At the GGA-PBE level, GaCr4Se8 [F-43m] shows a density of 5.29 g/cm³, an energy above competing phases of 3 meV/atom, a cohesive energy of 3.62 eV/atom and a states at Fermi level of 0.78 per eV per atom. At the r2SCAN meta-GGA level, MnFeS2 [Pna21] shows a density of 3.60 g/cm³, an energy above competing phases of 34 meV/atom and a cohesive energy of 4.25 eV/atom.